Simulation summary

crystal & symmetry & method & net moment [μB/atom] \\
\hline
CaZr2IrO8 & Cmmm & DFT-r2SCAN & 0.00 \\